Simulation summary

| crystal | space group | theory | cell volume per atom [Å³ per atom] |
|---|---|---|---|
| ZrWMoS6 | Cm | r²SCAN+rVV10 | 19.4 |